Simulation summary

crystal & space group & method & theoretical direct band gap [eV] & crystal density [g/cm^3] & decomposition energy ΔE_d (compound minus competing phases) [meV/atom] \\
\hline
Sr4MgSiTe2Se & P63/mmc & r2SCANh & 1.97 & 4.18 & 42 \\